At the r²SCAN level, CoIrSb6 (Pccm) shows a bulk modulus of 99 GPa.

According to r²SCAN+rVV10, Mg2As2Te2Se3 (P-3m1) has a computed Eg of 1.03 eV.